{"compound": "HfSiO4", "space_group": "I41/amd", "system": "Br on O's site", "method": "r2SCAN meta-GGA", "remark": "this charge state isn't settled", "distance between Br and its nearest neighbor Si in the +1 charge state [Å]": 2.17, "distance of the Br atom from the lattice site, charge +1 [Å]": 0.41, "distance between Br and its nearest neighbor Hf in the 0 charge state [Å]": 2.46, "distance of the Br atom from the lattice site, charge 0 [Å]": 0.30, "distance between Br and its nearest neighbor Hf in the -1 charge state [Å]": 2.47, "distance of the Br atom from the lattice site, charge -1 [Å]": 0.31}